First-principles data

Compound & System & Theory & Remark & Result \\
\hline
reaction Mo((CH3)3CN)2(N(CH3)2)2* → Mo((CH3)3CN)2(N(CH3)2)* + N(CH3)2* on Si-terminated tetragonal MoSi2(112) precovered with 19.4 Mo per nm² & A = 1.65 nm² & harmonic transition-state theory on RPBE//rev-vdW-DF2 & no saddle, as the path falls straight to the products; may be too fast, as any rise to the separated fragments isn't counted & log10 of the reactive sticking coefficient at 300 °C 0.0 \\
reaction Ir(C2H4)2(Cp)* → Ir(cyclo[CCHCHCHCH])(C2H4)2* + H* on Ir(111) precovered with 3.7 NH per nm² & A = 1.61 nm² & harmonic transition-state theory on optB88-vdW//rev-vdW-DF2 & the same calculation in rev-vdW-DF2 missed its lab check on clean surfaces' barriers; the layer has a lower arrangement that the search missed; the layer rearranges into a lower form than its reference; the search may have missed a lower arrangement of the layer; any barrier to entering the layer is left out; may be too fast, as any rise to the separated fragments isn't counted & log10(reaction probability per collision from the gas) at 300 °C, site blocking by the layer ignored 0.0 \\
reaction Rh(C2H4)2(Cp)* → Rh(cyclo[CCHCHCHCH])(C2H4)2* + H* on Rh(111) precovered with 7.6 CO per nm² & A = 1.57 nm² & harmonic transition-state theory on optB88-vdW//rev-vdW-DF2 & the same calculation in rev-vdW-DF2 missed its lab check on clean surfaces' barriers; any barrier to entering the layer is left out; may be too fast, as any rise to the separated fragments isn't counted & log10(reaction probability per collision from the gas) at 300 °C, site blocking by the layer ignored 0.0 \\
Si₂H₆(ads) → SiH₃SiH₂(ads) + H(ads) on Ru(0001) at a Cl precoverage of 5.9 nm⁻² & A = 1.02 nm² & harmonic transition-state theory on optB88-vdW//rev-vdW-DF2 & the same calculation in rev-vdW-DF2 missed its lab check on clean surfaces' barriers & log10(reaction probability per collision from the gas) at 300 °C, site blocking by the layer ignored 0.0 \\
elementary step N₂H₄* → NH₂NH* + H* on Mo(321) precovered with 2.4 cyclopentadienyl groups per nm² & A = 1.67 nm² & harmonic transition-state theory on rev-vdW-DF2 & this method missed its lab check on clean surfaces' barriers; the layer has a lower arrangement that the search missed; any barrier to entering the layer is left out & log10(reaction probability per collision from the gas) at 300 °C, site blocking by the layer ignored 0.0 \\